Simulation summary

| Crystal | Space group | Theory | Result |
|---|---|---|---|
| CuPt-ordered In2AsP | R3m | r2SCAN+rVV10 | electron effective mass 0.05 electron masses |
| EuMnSbF | No. 129 | r2SCAN shifted to the HSE06 gap | refractive index at 589 nm (across c) 2.89; refractive index at 589 nm (along c) 2.90 |
| Zr6C3O2N | No. 12 | DFT (r2SCAN) | formation energy -1.8 eV per atom |
| Y2AuIn | No. 225 | DFT (r2SCAN) | wavelength (dip in reflectance) 610 nm; reflectance (dip in reflectance) 44 % |
| CeCuInS3 | No. 63 | DFT (r2SCAN) | energy above hull 126 meV/atom; cohesive energy 4.40 eV/atom; density 4.81 g/cm³ |
| TiVMn2 | No. 225 | DFT (r2SCAN) | states at the Fermi level per eV per atom of its element (Ti 3d) 0.69; states at the Fermi level per eV per atom of its element (V 3d) 0.36; states at the Fermi level per eV per atom of its element (Mn 3d) 0.61 |
| Fe2Pd8Te | C2/m | DFT (r2SCAN) | elastic constant (C11) 223 GPa; elastic constant (C12) 135 GPa; elastic constant (C13) 115 GPa; elastic constant (C22) 196 GPa; elastic constant (C23) 138 GPa; elastic constant (C33) 209 GPa |
| ScPtSi2 | Cmcm | DFT (r2SCAN) | resistivity times mean free path along worst axis 33.8 ×10⁻¹⁶ Ω m² |
| Ca2ZnIn3 | No. 25 | DFT (r2SCAN) | bulk modulus 44 GPa |
| V2AuC | No. 194 | DFT (r2SCAN) | shear modulus 96.0 GPa; Young's modulus 249 GPa; Poisson ratio 0.30; density 10.4 g/cm³; hydrostatic bulk modulus 203 GPa; universal anisotropy index 0.25 |
| CoPd5P | No. 123 | DFT (r2SCAN) | bulk modulus 179 GPa |
| LiCeSb2 | No. 129 | r2SCAN+rVV10 | band centre from the Fermi level (filled shells, Sb 5p) -2.24 eV |
| P2Se | No. 6 | r2SCAN+rVV10 shifted to the HSE06 gap | refractive index at long wavelengths 2.89; electronic permittivity 8.35; refractive index at 589 nm 3.32; birefringence at long wavelengths 0.485; birefringence at 589 nm 0.570; onset of direct absorption at 1 per μm 1.93 eV |
| KSrP | No. 62 | hybrid DFT (HSE06) | calculated band gap 2.3 eV |
| Ce4N2Se3 | No. 15 | DFT (r2SCAN) | plasma frequency 0.28 eV; rms Fermi velocity 0.81 ×10⁵ m/s; resistivity times mean free path 617 ×10⁻¹⁶ Ω m²; lowest plasma frequency 0.22 eV; highest plasma frequency 0.33 eV; resistivity times mean free path along best axis 474 ×10⁻¹⁶ Ω m² |
| ScMoAl2 | No. 71 | DFT (r2SCAN) | nearest neighbours (Mo–Al) 2.77 Å; nearest neighbours (Sc–Al) 2.83 Å |